Simulation summary

r2SCAN+rVV10 predicts that NbTeF2 [C2/m, #12] has a volume of 18.6 Å^3/atom.
r2SCAN predicts that GaNb3N6 [Ia-3, #206] has a volume of 11.4 Å^3/atom.
r2SCAN gives La2Mn4GeSiC2 [Amm2] a volume of 16.5 Å^3/atom.
r2SCAN gives YScAl2O3N2 [Cmcm, #63] a volume of 10.2 Å^3/atom.